HSE06 + Boltzmann transport with a constant mean free path run on ZrIn2 (space group I41/amd), r2SCAN structure (remark: the same calculation in r2SCAN missed its lab check; a component's sign depends on the scattering that is assumed) finished: 295 K ordinary Hall coeff. (low field, B along a, − for electrons, + for holes) = 2.90 ×10⁻¹⁰ m³/C, weak-field ordinary Hall constant at 295 K for a c-axis field (positive if hole-like) = 1.52 ×10⁻¹⁰ m³/C, orientationally averaged weak-field ordinary Hall coefficient at 295 K = 2.44 ×10⁻¹⁰ m³/C
PBEsol + Boltzmann transport with a constant relaxation time run on Pb2Bi2Te5 (space group P-3m1, trigonal), r2SCAN lattice parameters and atomic positions (remark: the same calculation in r2SCAN missed its lab check on Hall coefficients for a constant mean free path; without dispersion, so weakly bound layers or chains may lie too far apart; its Fermi surface is small, so slight doping could change this greatly; it has a gap, or nearly one, in some functional, so may be no metal; so anisotropic that a polycrystal's value can lie far from the mean) finished: 295 K ordinary Hall coeff. (low field, B along a, − for electrons, + for holes) = -13.7 ×10⁻¹⁰ m³/C, weak-field ordinary Hall constant at 295 K for a c-axis field (positive if hole-like) = 218 ×10⁻¹⁰ m³/C, orientationally averaged weak-field ordinary Hall coefficient at 295 K = 63.5 ×10⁻¹⁰ m³/C
PBEsol + Boltzmann transport with a constant relaxation time run on Ti6O (space group P-31c, trigonal), r2SCAN lattice parameters and atomic positions (remark: the same calculation in r2SCAN missed its lab check on Hall coefficients for a constant mean free path) finished: 295 K ordinary Hall coeff. (low field, B along a, − for electrons, + for holes) = 3.31 ×10⁻¹⁰ m³/C, weak-field ordinary Hall constant at 295 K for a c-axis field (positive if hole-like) = -5.74 ×10⁻¹⁰ m³/C, orientationally averaged weak-field ordinary Hall coefficient at 295 K = 0.292 ×10⁻¹⁰ m³/C
r²SCAN+SOC + Boltzmann transport with a constant mean free path run on Mo2IrB2 (space group Pnnm, orthorhombic), geometry optimized at the r²SCAN level, axis convention c < a < b (remark: the same calculation in r2SCAN missed its lab check; the mean Hall coefficient's sign depends on the scattering that is assumed) finished: 295 K ordinary Hall coeff. (low field, B along a, − for electrons, + for holes) = -2.77 ×10⁻¹⁰ m³/C, ordinary Hall coefficient R_0 at 295 K in a weak field parallel to b (negative for electron-like carriers) = -6.01 ×10⁻¹⁰ m³/C, weak-field ordinary Hall constant at 295 K for a c-axis field (positive if hole-like) = 3.56 ×10⁻¹⁰ m³/C, orientationally averaged weak-field ordinary Hall coefficient at 295 K = -1.74 ×10⁻¹⁰ m³/C
r²SCAN+SOC + Boltzmann transport with a constant relaxation time run on RbAgF3 (space group I4/mcm), r2SCAN structure (remark: the same calculation in r2SCAN missed its lab check on Hall coefficients for a constant mean free path; the mean Hall coefficient's sign depends on the scattering that is assumed) finished: 295 K ordinary Hall coeff. (low field, B along a, − for electrons, + for holes) = 1.84 ×10⁻¹⁰ m³/C, weak-field ordinary Hall constant at 295 K for a c-axis field (positive if hole-like) = 8.01 ×10⁻¹⁰ m³/C, orientationally averaged weak-field ordinary Hall coefficient at 295 K = 3.89 ×10⁻¹⁰ m³/C
r²SCAN+SOC + Boltzmann transport with a constant mean free path run on BaPd5 (space group P6/mmm, hexagonal), r2SCAN lattice parameters and atomic positions (remark: the same calculation in r2SCAN missed its lab check; a component's sign depends on the scattering that is assumed) finished: 295 K ordinary Hall coeff. (low field, B along a, − for electrons, + for holes) = 0.642 ×10⁻¹⁰ m³/C, weak-field ordinary Hall constant at 295 K for a c-axis field (positive if hole-like) = 4.14 ×10⁻¹⁰ m³/C, orientationally averaged weak-field ordinary Hall coefficient at 295 K = 1.81 ×10⁻¹⁰ m³/C
PBEsol + Boltzmann transport with a constant mean free path run on B19 AuCd (space group Pmma, orthorhombic), r2SCAN-optimized geometry with lattice parameters b < a < c (remark: the same calculation in r2SCAN missed its lab check; the mean Hall coefficient's sign depends on the scattering that is assumed) finished: 295 K ordinary Hall coeff. (low field, B along a, − for electrons, + for holes) = 0.616 ×10⁻¹⁰ m³/C, ordinary Hall coefficient R_0 at 295 K in a weak field parallel to b (negative for electron-like carriers) = -0.189 ×10⁻¹⁰ m³/C, weak-field ordinary Hall constant at 295 K for a c-axis field (positive if hole-like) = 0.437 ×10⁻¹⁰ m³/C, orientationally averaged weak-field ordinary Hall coefficient at 295 K = 0.288 ×10⁻¹⁰ m³/C
PBEsol + Boltzmann transport with a constant relaxation time run on Zr3Ga5 (space group Cmcm, orthorhombic), r2SCAN-optimized geometry with lattice parameters b < a < c (remark: the same calculation in r2SCAN missed its lab check on Hall coefficients for a constant mean free path) finished: 295 K ordinary Hall coeff. (low field, B along a, − for electrons, + for holes) = 6.39 ×10⁻¹⁰ m³/C, ordinary Hall coefficient R_0 at 295 K in a weak field parallel to b (negative for electron-like carriers) = 3.92 ×10⁻¹⁰ m³/C, weak-field ordinary Hall constant at 295 K for a c-axis field (positive if hole-like) = 4.13 ×10⁻¹⁰ m³/C, orientationally averaged weak-field ordinary Hall coefficient at 295 K = 4.81 ×10⁻¹⁰ m³/C
HSE06 + Boltzmann transport with a constant relaxation time run on AuCu3-type LuPd3, r2SCAN lattice parameters and atomic positions (remark: the same calculation in r2SCAN missed its lab check on Hall coefficients for a constant mean free path) finished: low-field ordinary Hall constant at 295 K (positive if hole-like) = 0.893 ×10⁻¹⁰ m³/C
LAK + Boltzmann transport with a constant mean free path run on ThCr2Si2-type LaIr2Si2, r2SCAN lattice parameters and atomic positions (remark: the same calculation in r2SCAN missed its lab check; so anisotropic that a polycrystal's value can lie far from the mean) finished: 295 K ordinary Hall coeff. (low field, B along a, − for electrons, + for holes) = 4.30 ×10⁻¹⁰ m³/C, weak-field ordinary Hall constant at 295 K for a c-axis field (positive if hole-like) = 0.503 ×10⁻¹⁰ m³/C, orientationally averaged weak-field ordinary Hall coefficient at 295 K = 3.03 ×10⁻¹⁰ m³/C
r²SCAN + Boltzmann transport with a constant mean free path run on A15 Mo3Ge (space group Pm-3n), r2SCAN structure (remark: this method missed its lab check; the mean Hall coefficient's sign depends on the scattering that is assumed; the bands' parts of the mean Hall coefficient nearly cancel, so unequal scattering could change even its sign) finished: low-field ordinary Hall constant at 295 K (positive if hole-like) = -0.500 ×10⁻¹⁰ m³/C
HSE06 + Boltzmann transport with a constant relaxation time run on AuCd3 (space group P6_3cm, hexagonal), r2SCAN lattice parameters and atomic positions (remark: the same calculation in r2SCAN missed its lab check on Hall coefficients for a constant mean free path) finished: 295 K ordinary Hall coeff. (low field, B along a, − for electrons, + for holes) = 1.92 ×10⁻¹⁰ m³/C, weak-field ordinary Hall constant at 295 K for a c-axis field (positive if hole-like) = -0.297 ×10⁻¹⁰ m³/C, orientationally averaged weak-field ordinary Hall coefficient at 295 K = 1.18 ×10⁻¹⁰ m³/C